{"formula": "α-quartz silicon(IV) oxide(0001) slab", "sg": "P3121", "case": "5.5 Å thick film", "xc": "GGA-PBEsol", "mean distance to the nearest neighbour [Å]": 1.578, "distance between the film's outermost nuclei [Å]": 4.478, "shortest distance between two atoms [Å]": 1.525}
{"formula": "titanium(IV) oxide(001) slab", "sg": "Pnma", "case": "9.0 Å thick film", "xc": "GGA-PBEsol", "mean distance to the nearest neighbour [Å]": 1.839, "distance between the film's outermost nuclei [Å]": 7.750, "shortest distance between two atoms [Å]": 1.786}
{"formula": "Zr3CN(0001) slab", "sg": "R-3", "case": "15.8 Å thick film", "xc": "GGA-PBEsol", "mean distance to the nearest neighbour [Å]": 2.210, "distance between the film's outermost nuclei [Å]": 14.23, "shortest distance between two atoms [Å]": 2.081}
{"formula": "SnF4", "sg": "I4/mmm", "case": "sheet, 4 layers", "xc": "r²SCAN+D3(BJ)", "mean distance to the nearest neighbour [Å]": 1.944, "height between the outermost atoms [Å]": 15.40, "mean spacing of the layers [Å]": 3.889}
{"formula": "Cu3Au2(001) slab", "sg": "C2/m", "case": "5.6 Å thick film", "xc": "GGA-PBEsol", "mean distance to the nearest neighbour [Å]": 2.503, "distance between the film's outermost nuclei [Å]": 3.942, "shortest distance between two atoms [Å]": 2.476}
{"formula": "Ta2Nb2CN3", "sg": "P3m1", "case": "(11-20) surface, 4.5 Å film", "xc": "GGA-PBE", "mean distance to the nearest neighbour [Å]": 2.101, "distance between the film's outermost nuclei [Å]": 2.841, "shortest distance between two atoms [Å]": 2.033}
{"formula": "InBi", "sg": "P4/nmm", "case": "(001) surface, 9.8 Å film", "xc": "GGA-PBEsol", "mean distance to the nearest neighbour [Å]": 3.048, "distance between the film's outermost nuclei [Å]": 8.535, "shortest distance between two atoms [Å]": 3.029}
{"formula": "Sn3TiSe8", "sg": "P2/m", "case": "free-standing 2D crystal, N = 2 layers", "xc": "PBE+D3(BJ)", "mean distance to the nearest neighbour [Å]": 2.625, "height between the outermost atoms [Å]": 9.302, "mean spacing of the layers [Å]": 5.983}